Crystal	Space group	Functional	Remark	Energy of formation [eV per atom]	measured
GeSi4C7	P-6	PBE+D3(BJ)	-	0.4	-
ordered Sc0.5In0.5N	P4/mmm	MS2	doubtful: it includes the strain energy of another functional's geometry	-0.9	-
Sn2BiTaO6	I4/m	DFT (PBE)	doubtful: it includes the strain energy of another functional's geometry	-1.6	-
ScTiIr4	F-43m	PET-MAD-S 1.6 (machine-learned potential)	-	-0.6	-
TaPtSe2Te2	P2/m	r2SCAN+rVV10	doubtful: it includes the strain energy of another functional's geometry	-0.4	-
LiHgCrF6	P-31c	PBE+U	-	-2.7	-
Al3As2Sb	P3m1	DFT (r2SCAN)	doubtful: it includes the strain energy of another functional's geometry	-0.5	-
ordered PtIn1.5Al0.5	Cmmm	DFT (PBEsol)	-	-0.5	-
CuFeSeTe	Pmm2	rev-vdW-DF2	-	-0.1	-
ordered AlP0.2As0.8	R3m	DFT (PBE)	-	-0.5	-
CaMgPCl	R3m	MACE-MPA-0+D3(BJ) (machine-learned potential)	-	-1.5	-
CuGe2ZrO5	P3m1	r2SCAN+rVV10	doubtful: it includes the strain energy of another functional's geometry	-1.7	-
ordered NbSSe0.5Te0.5	P3m1	PBE+D3(BJ)	-	-0.9	-
Zr3Ge3N8	Imm2	PET-OMat-S+D3(BJ) (machine-learned potential)	-	-0.8	-
Ta3WMo4N4	P4mm	DFT (r2SCAN)	doubtful: it includes the strain energy of another functional's geometry	-0.7	-
Cr2SbBr2I	Pmm2	rev-vdW-DF2	-	-0.4	-
BaZn2PAs	P3m1	MACE-MPA-0 (machine-learned potential)	-	-0.6	-
Pt2Cu3Al3	P-6m2	DFT (r2SCAN)	doubtful: it includes the strain energy of another functional's geometry	-0.5	-
Hf2CN	Pm	optB86b-vdW	doubtful: it includes the strain energy of another functional's geometry	-1.6	-
TaAs	I41md	DFT (PBE)	-	-0.5	-
In3As2Sb	I-4m2	PBE+D3	-	-0.2	-
fluorite-type Al2Cu	Fm-3m	DFT (PBE)	-	-0.2	Al2Cu (I4/mcm): formation enthalpy = -9.75 kcal/mol (298 K)
KCaZrBiO6	F-43m	SevenNet-l3i5 (machine-learned potential)	-	-2.1	-
Ta3C2	P63/mmc	DFT (PBEsol)	-	-0.4	-